Simulation summary

Compound, Symmetry, System, Method, Specific surface energy [J/m²]
sodium barium iodide (Na₅BaI₇), Cmcm, (001) face, r2SCAN+rVV10, 0.30
CuSbSe, Pnma, (100) surface, r2SCAN+rVV10, 0.50
cobalt gold telluride (Co₂AuTe₄), C2/m, "(114̄) face, spin-restricted", r2SCAN+rVV10, 0.55
lanthanum gold antimonide (LaAuSb₂), P4/nmm, (102) face, r2SCAN+rVV10, 0.89
Hf4NiGe4, C2/m, "(112) surface, no spin", r2SCAN, 1.49
zinc-blende SnGe(110), -, -, r2SCAN+rVV10, 0.98
Ga4SnSb2Se, I-42m, (211) surface, r2SCAN, 0.54
Th-Pd compound ThPd, Pnma, (211) face, r2SCAN, 1.26